{"compound": "OH-terminated m-HfO2(001) (7.6 bridging OH nm⁻²)", "system": "surface O atom (bonded to 2 Hf; accepting an H bond from N; 0.8 Å below the adsorbate-free surface's top heavy atom) beside reacted HfCp(NMe2)3 (turned into C11H24HfN3 (with H from the slab, on Hf and O)), θ = 0.95 nm⁻²", "method": "r²SCAN+rVV10", "remark": "other products may be lower", "length of the shortest oxygen–hafnium bond [Å]": 2.00, "distance from O to its farthest bonded Hf neighbor [Å]": 2.03, "H-to-acceptor distance in the hydrogen bond received from nitrogen [Å]": 1.62}